With r²SCAN+rVV10, we obtain for a LiBaYTe₃(011) slab (Cmcm, no. 63) an E_surf of 0.47 J m⁻².
With r2SCAN, we obtain for a ZnIn₂SnO₆(10-14) slab (R3, no. 146) an E_surf of 1.28 J m⁻².